Calculated properties

Crystal & System & Method & Remark & Initial-state chemical shift of the O 1s binding energy from its mean in the defect-free film [eV] & O 1s binding energy shift in the initial-state approximation, relative to the same atom without the defect [eV] \\
\hline
low-density amorphous structure of InGaZnO$_4$ at 4.75 grams per cubic centimetre & O atom (bonded to 1 In and 3 Zn; 2.96 Å from the defect) at interstitial H (charge -1; as a hydroxyl; nearest metals Zn at 2.4 Å, In at 2.5 Å, Zn at 2.5 Å, Zn at 2.9 Å and Ga at 3.1 Å) & DFT-r2SCAN & not checked against measurements; a learned potential made the glass; metals trap two of the electrons, and in HSE06 such forms are almost never as stable as charge +1; without the cell's charged background, about 0.2 eV higher per unit of positive charge; with the core hole its sign may differ & -0.14 & 0.09 \\